Crystal & Space group & System & Theory & Remark & Solution energy of Be relative to bulk Be and bulk Nb [eV] \\
\hline
NbB$_2$ (niobium diboride) & #191 & Be$_\text{Nb}$ center & optB86b-vdW on r²SCAN geometries & not checked against measurements & 2.41 \\